{"compound": "amorphous InGaZnO4 (cooled at 270 K/ps)", "system": "O atom (neighbours Zn at 2.00 Å (which has 4 O), In at 2.04 Å (5 O), Ga at 2.04 Å (5 O), In at 2.33 Å (5 O); 2.92 Å from the defect) at an O vacancy (charge 0; the missing O was bonded to 2 In and 2 Zn; nearest metals Zn at 1.7 Å, In at 1.9 Å, In at 2.1 Å, Zn at 2.6 Å and Zn at 3.2 Å)", "method": "HSE06 on r2SCAN geometries", "remark": "such values missed their lab check; a learned potential made the glass", "NQCC C_Q for ¹⁷O [MHz]": -2.98, "asymmetry parameter of the nuclear quadrupole interaction": 0.50}